Sr₂AsI(112̄0) [#166], 13.7 Å slab
functional: HISS
EA: 2.10 eV

RuFeP₄(110) [#10], 12.2 Å slab
functional: r2SCAN
surface formation energy: 1.63 J/m²

TiRu₅Si₄(110) [#123], 6.2 Å slab
functional: PBEsol
surface formation energy: 2.10 J/m²

Sn3Ge3Se2Te4 [P1], neutral H interstitial, 24-atom cell
functional: LDA
calculated E_LUMO − E_HOMO: 0.000 eV

Ir₅Al₆(001) [#71], 6.3 Å slab
functional: HSE06
D(E) averaged from about 0.2 eV below to about 0.2 eV above E_F: 0.269 states/eV per atom

Cs₂CaCl₂I₂(100) [#139], 13.5 Å slab
functional: GAM
EA: 1.68 eV

ordered PbSe₀.₄Te₀.₆ [#139]
functional: LDA
ΔE_f: -0.41 eV/atom

SiO2 [P1], Nb substituting for Si (site 2 of 4), 25% Nb
functional: evGW@r2SCAN
remark: doubtful
calculated maximum bandgap in the neighbourhood of the Fermi energy: 5.151 eV
lab value: undoped SiO2 (amorphous, fused silica): band gap 9.0 eV (298 K)

HgGeTe [#156], Ga on the Hg site, doped with 11.1% gallium
functional: HSEsol
D(E) averaged from about 0.4 eV below to about 0.4 eV above E_F: 0.228 states/eV per atom

Co₃Pt₃Ni₂(100) [#71], 9.1 Å slab
functional: HSE06
remark: doubtful: it includes the strain energy of another functional's geometry
surface formation energy: 1.86 J/m²

SrCd₂Ge₂(100) [#139], 4.5 Å slab
functional: HISS
work function: 3.26 eV

Hf9TiIn2 [P4/mmm], neutral H interstitial, 24-atom cell, from the pure elements
functional: r2SCAN
defect formation energy: -0.71 eV

Rb₅AgAs₂(112̄0) [#166], 8.9 Å slab
functional: MS1
remark: doubtful: it includes the strain energy of another functional's geometry
surface formation energy: 0.33 J/m²

TiTa₂NbC₄(100) [#119], 4.4 Å slab
functional: PBEsol
remark: doubtful
D(E) averaged from about 0.2 eV below to about 0.2 eV above E_F: 0.451 states/eV per atom

alpha-B [R-3m], Ge substituting for B (6-fold site), 1 in 48
functional: PBEsol
substitution energy: 4.26 eV

NbAu₄, (0001) slab, ≈12-Å-thick layer, film plane {111} in the underlying cubic frame
functional: WC
work function: 5.07 eV